Task: estimate the r²SCAN result for interstitial hydrogen in amorphous InGaZnO$_{4}$ (charge +1, hydroxyl O bonded to Zn at 2.00 and 2.07 Å and In at 2.16 Å, next O at 1.64 Å from H) (remark: a learned potential made the glass; this method's wavenumbers just missed their lab check).
Answer: harmonic O-H stretch wavenumber 3092 cm-1, O-H bond length 0.994 Å and Bader charge of H 0.60 e

Task: estimate the r²SCAN result for H_i defect in amorphous In-Ga oxide, cation ratio In:Ga = 2:1 (charge -1 (hydroxyl), O–Ga bond length 2.00 Å, O–In 2.30 and 2.50 Å, H to next O 2.38 Å) (remark: a learned potential made the glass; this method's wavenumbers just missed their lab check).
Answer: harmonic O-H stretch wavenumber 3663 cm-1, O-H bond length 0.970 Å and Bader charge of H 0.56 e

Q: What does r²SCAN give for H_i defect in amorphous In-Ga oxide, cation ratio In:Ga = 1:1 (defect charge +1, hydroxyl bridging Ga and In via its O, with bonds of 1.98 and 2.03 Å respectively, H to next O 1.66 Å) (remark: a learned potential made the glass; this method's wavenumbers just missed their lab check)?
A: The harmonic O-H stretch wavenumber is 3175 cm-1, the O-H bond length is 0.990 Å and the Bader charge of H is 0.62 e.

Q: What does r²SCAN give for hydrogen interstitial (H_i) in a-In-Ga-Zn-O with In:Ga:Zn = 3:1:2 (defect charge -1, hydroxyl bridging Ga and In via its O, with bonds of 1.89 and 2.13 Å respectively, H to next O 3.05 Å) (remark: a learned potential made the glass; this method's wavenumbers just missed their lab check)?
A: The harmonic O-H stretch wavenumber is 3473 cm-1, the O-H bond length is 0.977 Å and the Bader charge of H is 0.56 e.

Q: What does r²SCAN give for H_i defect in amorphous Ga-Zn oxide, cation ratio Ga:Zn = 2:1 (+1 charge state, OH with O bonded to Ga×2 (1.85/1.87 Å), d(H···O) = 1.44 Å to the next O) (remark: a learned potential made the glass; this method's wavenumbers just missed their lab check)?
A: The harmonic O-H stretch wavenumber is 2182 cm-1, the O-H bond length is 1.053 Å and the Bader charge of H is 0.65 e.

Q: What does r²SCAN give for hydrogen interstitial (H_i) in a-In-Ga-Zn-O with In:Ga:Zn = 5:1:3 (charge -1, hydroxyl O bonded to Zn at 2.04 and 2.04 Å and In at 2.26 Å, next O at 1.81 Å from H) (remark: a learned potential made the glass; this method's wavenumbers just missed their lab check)?
A: The harmonic O-H stretch wavenumber is 3447 cm-1, the O-H bond length is 0.978 Å and the Bader charge of H is 0.60 e.

Q: What does r²SCAN give for H_i defect in amorphous In-Ga oxide, cation ratio In:Ga = 1:2 (+1 charge state, OH with O bonded to Ga×2 (1.88/1.90 Å), d(H···O) = 1.77 Å to the next O) (remark: a learned potential made the glass; this method's wavenumbers just missed their lab check)?
A: The harmonic O-H stretch wavenumber is 3170 cm-1, the O-H bond length is 0.996 Å and the Bader charge of H is 0.65 e.

Task: estimate the r²SCAN result for H_i defect in amorphous In-Zn oxide, cation ratio In:Zn = 1:2 (charge +1 (hydroxyl), O–Zn bond length 2.07 Å, O–In 2.16 and 2.20 Å, H to next O 2.45 Å) (remark: a learned potential made the glass; this method's wavenumbers just missed their lab check).
Answer: harmonic O-H stretch wavenumber 3724 cm-1, O-H bond length 0.966 Å and Bader charge of H 0.56 e

Q: What does r²SCAN give for H_i defect in amorphous In-Zn oxide, cation ratio In:Zn = 1:5 (charge state +1, H forms a hydroxyl on an O with three Zn neighbours (1.94, 1.97, 2.40 Å), nearest other O 1.55 Å from H) (remark: a learned potential made the glass; this method's wavenumbers just missed their lab check)?
A: The harmonic O-H stretch wavenumber is 2734 cm-1, the O-H bond length is 1.014 Å and the Bader charge of H is 0.62 e.

Task: estimate the r²SCAN result for hydrogen interstitial (H_i) in a-In-Ga-Zn-O with In:Ga:Zn = 1:1:4 (charge -1, hydroxyl O bonded to Zn at 2.02 and 2.14 Å and In at 2.16 Å, next O at 1.86 Å from H) (remark: a learned potential made the glass; this method's wavenumbers just missed their lab check).
Answer: harmonic O-H stretch wavenumber 3345 cm-1, O-H bond length 0.984 Å and Bader charge of H 0.60 e

Task: estimate the r²SCAN result for hydrogen interstitial (H_i) in a-In-Ga-Zn-O with In:Ga:Zn = 1:4:1 (defect charge +1, hydroxyl bridging Ga and Zn via its O, with bonds of 1.94 and 2.00 Å respectively, H to next O 1.76 Å) (remark: a learned potential made the glass; this method's wavenumbers just missed their lab check).
Answer: harmonic O-H stretch wavenumber 3296 cm-1, O-H bond length 0.985 Å and Bader charge of H 0.62 e

Q: What does r²SCAN give for H_i defect in amorphous In-Ga oxide, cation ratio In:Ga = 3:1 (charge state +1, H forms a hydroxyl on an O with three In neighbours (2.12, 2.28, 2.30 Å), nearest other O 1.84 Å from H) (remark: a learned potential made the glass; this method's wavenumbers just missed their lab check)?
A: The harmonic O-H stretch wavenumber is 3335 cm-1, the O-H bond length is 0.987 Å and the Bader charge of H is 0.61 e.

Q: What does r²SCAN give for H_i defect in amorphous In-Zn oxide, cation ratio In:Zn = 1:1 (charge +1 (hydroxyl), O–Zn bond length 2.03 Å, O–In 2.27 and 2.36 Å, H to next O 1.83 Å) (remark: a learned potential made the glass; this method's wavenumbers just missed their lab check)?
A: The harmonic O-H stretch wavenumber is 3343 cm-1, the O-H bond length is 0.984 Å and the Bader charge of H is 0.60 e.

Task: estimate the r²SCAN result for interstitial H in amorphous In-Ga-Zn oxide (In:Ga:Zn = 1:2:1) (charge -1, as a hydroxyl whose O is bonded to Ga at 1.87 Å, Zn at 2.28 Å, In at 2.41 Å, with the next O 2.03 Å from H) (remark: a learned potential made the glass; this method's wavenumbers just missed their lab check).
Answer: harmonic O-H stretch wavenumber 3587 cm-1, O-H bond length 0.973 Å and Bader charge of H 0.58 e

Task: estimate the r²SCAN result for hydrogen interstitial (H_i) in a-In-Ga-Zn-O with In:Ga:Zn = 10:1:1 (charge state -1, H forms a hydroxyl on an O with three In neighbours (2.23, 2.26, 2.48 Å), nearest other O 1.91 Å from H) (remark: a learned potential made the glass; this method's wavenumbers just missed their lab check).
Answer: harmonic O-H stretch wavenumber 3526 cm-1, O-H bond length 0.977 Å and Bader charge of H 0.59 e

Task: estimate the r²SCAN result for H_i defect in amorphous In-Zn oxide, cation ratio In:Zn = 5:1 (charge state +1, H forms a hydroxyl on an O with three In neighbours (2.26, 2.26, 2.30 Å), nearest other O 1.59 Å from H) (remark: a learned potential made the glass; this method's wavenumbers just missed their lab check).
Answer: harmonic O-H stretch wavenumber 2657 cm-1, O-H bond length 1.020 Å and Bader charge of H 0.61 e